Compound & Symmetry & Case & Functional & Median phonon MFP for thermal transport [nm] & Median group speed of heat-conducting phonon modes [km s⁻¹] & Median relaxation time of heat-carrying phonons [ps] \\
\hline
orthorhombic BaZnOSe & Cmcm & calculated at 300 K & r2SCAN & 11 & 2.1 & 5.2 \\
tetragonal K2YbMgBi2 & P-4m2 & calculated at 600 K & r2SCAN+rVV10 & 19 & 1.4 & 12 \\
monoclinic CsCr5S8 & C2/m & calculated at 300 K & r2SCAN & 24 & 2.5 & 10 \\
GeTeSe & P21/m & at 600 K & r2SCAN+rVV10 & 6.3 & 1.5 & 3.6 \\